| crystal | case | theory | remark | result |
|---|---|---|---|---|
| α-cristobalite SiO$_{2}$(101) with 4.9 ≡Si-OH per nm² (one OH per surface Si bearing it) | etch step (*O)3Si(OH) + HF(g) → (*O)3SiF + H2O(g) (HF replacing OH), 1.63 nm² cell | ωB97M-V//r2SCAN+rVV10 | r2SCAN+rVV10 missed its lab check on barriers | intrinsic activation energy (relative to the adsorbed reactant) 1.26 eV; E$_{TS}$ relative to the separated reactants 0.66 eV; activation energy of the reverse reaction, measured from the adsorbed products 1.24 eV |
| Si(100)-(2×1):F with one F on each dimer atom | etch step F2(g) → F (on a further Si) + F (on the site's own Si and its neighbour Si), with the surface's Si-Si parted (the first reaction of F2 near the Si-O back bond of (*O)(*Si)(*SiF)SiF; O inserted in one of its back bonds), 1.18 nm² cell | HSE06-D3(BJ)//r2SCAN+rVV10 | r2SCAN+rVV10 missed its lab check on barriers; another bond may react more easily | intrinsic activation energy (relative to the adsorbed reactant) 0.03 eV; E$_{TS}$ relative to the separated reactants -0.02 eV; E$_{a}$,rev 6.53 eV; effective activation energy E$_{a}$,eff (largest uphill climb from any state to a later one) 0.03 eV |
| amorphous Si3N4 with 4.3 F and 4.3 NH per nm² | reaction N-H* + SiMe3(NMe2) → N-SiMe3* + HNMe2 (SiMe3(NMe2) = (dimethylamino)trimethylsilane), 1.16 nm² cell | optB88-vdW//r2SCAN+rVV10 | r2SCAN+rVV10 missed its lab check on barriers; its edge-sharing tetrahedra may be unusually reactive; one patch of a glass that a learned potential made; the slab has a lower form | E$_{a}$ from the adsorbed state 1.13 eV; apparent activation energy relative to the separated reactants 0.22 eV |
| Si0.5Ge0.5(100)-(2×1), with one H on each dimer atom | etch step (*Si)GeH3 → *SiH + GeH2(g) (GeH2 leaving; once the site has reacted with 2 H2), at the Ge that starts bonded to H at 1.53, H at 1.53, H at 1.54 and Si at 2.39 Å, whose 1.53 Å bond breaks, whose 2.39 Å bond breaks, 1.22 nm² cell | RPBE//r2SCAN+rVV10 | r2SCAN+rVV10 missed its lab check on barriers; a lower path may exist; one random arrangement of the alloy; the products lie above the transition state; the saddle covers only part of the step | energy barrier 1.16 eV; overall barrier height (greatest energy of any state above any preceding one, desorption steps included) 1.25 eV |